When an isolated neutral Ti–Hg atom pair (lowest state found, head-on (180° c.m. scattering), c.m. energies) is calculated with scalar-relativistic PBE0 (remark: not checked against measurements), the minimum interatomic separation R_min in a collision at 1 eV is 2.227 Å, the minimum interatomic separation R_min in a collision at 3 eV is 2.012 Å, the minimum interatomic separation R_min in a collision at 10 eV is 1.719 Å, the minimum interatomic separation R_min in a collision at 30 eV is 1.430 Å, the minimum interatomic separation R_min in a collision at 100 eV is 1.123 Å and the minimum interatomic separation R_min in a collision at 300 eV is 0.876 Å.

When an O atom (bonded to 2 In and 1 Ga; 2.77 Å from the defect) at an O vacancy holding one H (charge +1; as H on metal; the missing O was bonded to 1 In and 2 Ga; nearest metals Ga at 1.8 Å, In at 1.9 Å, Ga at 2.2 Å, Ga at 3.6 Å and Ga at 3.7 Å) in amorphous phase of In-Ga-Zn-O with 1:2:1 cation stoichiometry is calculated with LAK on r²SCAN geometries (remark: such values missed their lab check; a learned potential made the glass; includes a lasting rearrangement of the glass), the ¹⁷O quadrupole coupling constant (C_Q) is 4.75 MHz.